mBEEF predicts that a (010)-oriented surface of nickel(II) metavanadate (space group No. 38) (slab thickness = 10.7 Å) has a net spin moment of 0.22 μB/atom. rVV10 gives MoSnS$_{3}$Se (space group No. 12) an atomic volume of 22.3 Å3/atom.